DFT results

compound; space group; system; theory; remark; result; lab value
anatase TiO2; I41/amd; -; AM05; -; calculated energy band gap 2.06 eV; band gap 3.2 eV (anatase, bulk value)
LaNaOS; P4/nmm; -; BEEF-vdW; without LO-TO splitting; highest-frequency Γ mode without LO–TO splitting 463 cm^-1; -
K₄SiGeP₄; I222; -1% [001] uniaxial strain; DFT-PBEsol; -; "lowest ω_opt(Γ) (< 0 if imaginary) 75.14 cm^-1; one-third of the trace of the high-frequency dielectric tensor 5.917; directionally averaged long-wavelength refractive index 2.432"; -
Cr₂Fe; P3̄m1; 2.5 GPa; DFT-r2SCAN; doubtful; "electronic density of states near the Fermi level (within about 0.2 eV) 0.607 states/eV per atom; spin polarization around the Fermi energy 36.28 %; maximum site-projected spin moment 2.978 μ_B"; -
MgZn₂O₃; I4̄m2; 2 GPa; TM; -; volume 11.8 Å³/atom; -
PbAl2Si2O8; P-3; -; r²SCAN+rVV10; doubtful; harmonic average of the effective mass of holes over crystal directions 3.952 m_0; -
NaScW₂O₈; I4̄; -; MS-B86bl; -; conduction-band effective mass 2.08 m_0; -
CaMgS₂; Cmcm; -; DFT-PBEsol; -; ΔE (vs. R3̄m phase) 76.52 meV/atom; -
LiLuPdSn; F4̄3m; constrained to the LiLuNiSn lattice; SG4; -; calculated Eg (direct) 1.131 eV; -
Rh₂Ge; P6̄2m; -; PET-OMAD-S (machine-learned potential); -; B0 219 GPa; -
TaTi₅C₄Si₂; P3m1; -; DFT-r2SCAN; -; "phonon-limited basal-plane resistivity at 300 K 25.82 μΩ cm; e-ph resistivity at 300 K (I ∥ c) 44.46 μΩ cm; electron-phonon mass enhancement parameter λ 0.471; electronic mean free path ℓ at 300 K 6.430 nm"; -
C₃Si₄Ge₇; R3m; -; DFT (LDA); -; formation enthalpy 0.49 eV per atom; -
Ca₂AlTaO₆; Fm3̄m; -; DFT-PBEsol; -; conduction-band effective mass 0.73 m_0; -
Ag₂HgSnTe₄; I4̄2m; -; DFT-HSE06; -; calculated Eg (direct) 0.260 eV; -
BaMgBiF; P4/nmm; -; r²SCAN+D3(BJ); -; conduction-band effective mass 0.34 m_0; -
CoNi₃Pd₂; P3m1; constrained to the CoNi₃Cu₂ lattice; DFT-r2SCAN; -; "electronic density of states near the Fermi level (within about 0.2 eV) 1.000 states/eV per atom; spin polarization around the Fermi energy -67.00 %; maximum site-projected spin moment 1.931 μ_B"; -